r2SCAN+rVV10 run on C₁₄H₁₀BrN₃ (Cc) finished: electron effective mass for density of states calculations = 6.7 m₀, 300 K effective density of conduction-band states N_C = 4.3e+20 per cm³, energy difference between the first and second conduction bands = 0.00 eV, hole effective mass m_p* = 4.9 m₀, hole density-of-states effective mass = 7.1 m₀, effective valence band density of states (300 K) = 4.8e+20 per cm³